Computed values

| compound | space group | case | theory | remark | result |
|---|---|---|---|---|---|
| the reaction Cu(acac)2* → Cu(CH3C(O)CHC(CH2)O)(acac)* + H* on Al-terminated θ-CuAl2(001) precovered with 1.1 acac per nm² | - | 1.83 nm² cell, acac: acetylacetonate | harmonic transition-state theory on rev-vdW-DF2 | this method missed its lab check on clean surfaces' barriers; may be too fast, as any rise to the separated fragments isn't counted | log10 of the reaction probability per collision from the gas (300 °C, if the layer doesn't block it) 0.0 |
| h-BN-like AlN with 8.33% La substitution on the cation sublattice, layers constrained to be planar | - | +2% biaxial strain relative to the wurtzite phase's (0001) plane, one Al44La4N48 SQS cell | r²SCAN | the same calculation in HSE06 missed its lab check | computed band gap (counting any defect levels) 2.88 eV |
| prereaction complex for the Si(OCH3)2(CH2CH2CH3)(OSi(OSiH3)3) + CH3OH channel of the gas-phase Si(OCH3)3(CH2CH2CH3) + Si(OH)(OSiH3)3 reaction | - | singlet; second reactant: a molecular model of a lone silanol; surface modeled: silica | ωB97X-D3(BJ) | - | entropy at 298 K and 1 bar relative to the separated reactants -226.2 J/(mol K); total Hirshfeld charge on the first reactant's atoms 0.18 e |
| low-density amorphous InGaZnO4 (5.53 g/cm³) | - | Ga atom (neighbours O at 1.81, 1.85, 1.85 and 1.86 Å; nearest metal Zn at 2.69 Å; 2.07 Å from the defect) at an O vacancy (charge +2; the missing O was bonded to 3 Ga and 1 Zn; nearest metals Ga at 2.1 Å, Zn at 2.3 Å, Ga at 2.4 Å, Ga at 2.4 Å and Ga at 3.1 Å) | LAK ΔSCF on r²SCAN geometries | not checked against measurements; a learned potential made the glass; without the cell's charged background, about 0.2 eV higher per unit of positive charge | core-level Ga 2p binding-energy shift (relative to its element's mean in the defect-free film) 0.57 eV |
| AlN | P63mc | recoiling N atom, wurtzite structure, bonded to 4 Al, 192-atom cell at 0 K, kicked about 3° off [0001], 69° from pointing at a bonded neighbour, on a line that passes 0.2 Å from the Al atom 3.1 Å ahead, one trajectory after a recoil of 74 eV | HSE06 on r²SCAN geometries | not checked against measurements | potential energy over the perfect crystal's (at the trajectory's highest frame) 53.76 eV |
| gaseous Si(NEt2)(OMe)2 | - | name: (diethylamido)dimethoxosilicon | ωB97X-D3(BJ) | - | Si-N distance 1.715 Å; Si-O distance (center to ligand) 1.656 Å; smallest N-Si-O angle 104 degrees; largest N-Si-O angle 110 degrees; O-Si-O angle 112 degrees |
| gaseous TiCl3(NEt2) | - | name: trichloro(diethylamido)titanium | ωB97M-V without VV10//ωB97X-D3(BJ) | - | dipole moment 4.56 D |
| hydroxylated monoclinic HfO2(-111), with 2.3 terminal OH and 2.3 bridging OH per nm² | - | N atom (bonded to 2 C and Hf, and to Hf of the surface; one of 2 alike) of intact adsorbed Hf(NMe2)4, coverage 0.76 per nm² | r²SCAN on r²SCAN+rVV10 geometries | at best metastable, as a reacted form is lower | Bader charge of N (ground state) -1.27 e; Bader charge of N (with the core hole, counting its charge) -1.20 e; adsorbate's gain of Bader electrons with the core hole (which overstates the charge transfer) 0.21; range of the initial-state N 1s shifts over the like atoms (highest less lowest) 0.10 eV |
| interstitial hydrogen near the interfaces of SiO2 on the polar basal faces of 4H-SiC | - | 2.0 Å into the amorphous SiO2 from interface 2, the C face, (000-1), of 4H-SiC against SiO2, bonded to 1 O at charge +1, bonded to 1 C at charge -1 | TASK | one site in one model; a metastable level in HSE06; the H stays a proton, with its electrons on the stack's own atoms; its depth differs with its charge; the same calculation in HSE06 missed its lab check | transition level above valence band of 4H-SiC (0/-1) 0.90 eV |
| anatase TiO2 with 2 Ga for Ti and 2 Sb for Ti in 8 formula units | - | lowest arrangement found, stress-free, space group P2 | r²SCAN+rVV10 | not checked against measurements | computed band gap 3.22 eV |
| rutile SnO2 | - | N incorporated on the O sublattice, charge +2, spin 1/2, about C1 symmetry, nucleus: O with 3 Sn at 2.07 to 2.09 Å, 2.55 Å from the atom with the most spin | HSE | this charge is never the stable one | principal ¹⁷O hyperfine value (smallest in size) 4.06 MHz; principal ¹⁷O hyperfine value (middle in size) 5.11 MHz; principal ¹⁷O hyperfine value (largest in size) -23.2 MHz; core-polarization part of the isotropic ¹⁷O hyperfine coupling 7.24 MHz |
| low quartz (SiO2) | - | H incorporated on the O sublattice | HSE | this method missed its lab check | highest stable charge 1 e; lowest stable charge -1 e |
| Ni(TMEDA)Cl2* conversion to Ni(TMEDA)Cl* by reaction with AlH2* (by-product AlH2Cl*) on the Al/Ni-terminated NiAl(110) slab | - | tmeda: tetramethylethylenediamine | RPBE//rev-vdW-DF2 | this method puts whole depositions too far uphill | reaction energy (each species adsorbed separately) -1.24 eV |
| amorphous In-Ga-Zn-O (In:Ga:Zn = 5:1:3) | - | Zn atom (bonded to 4 O; 3.78 Å from the defect) at an O vacancy holding two H (charge 0; as two H on metals; the missing O was bonded to 2 In and 1 Zn; nearest metals In at 2.1 Å, In at 2.1 Å, Zn at 2.2 Å, In at 3.2 Å and Zn at 3.2 Å) | HSE06 on r²SCAN geometries | such values missed their lab check; a learned potential made the glass; the sign means little, as η is near 1 | quadrupole coupling C_Q of ⁶⁷Zn 14.7 MHz |
| gas-phase dissociative electron attachment e⁻ + SiMe2(SH) → SiMe(SH)⁻ + CH3 | - | - | ωB97M-V//ωB97X-D3(BJ) | not checked against measurements | thermochemical threshold energy at 0 K 1.66 eV |
| the gas-phase reaction Co(triaz)2 → Co(triaz) + triaz | - | triaz: 1,3-diisopropyltriazenido | PBE0-D3(BJ) | a ground state's spin is unsure | Co-N distance to the leaving ligand in the reactant 2.014 Å; total Wiberg-Mayer bond order to the leaving ligand 0.73; Bader charge on the leaving ligand in the reactant -0.61 e; electronic dissociation energy to unrelaxed fragments 412 kJ/mol |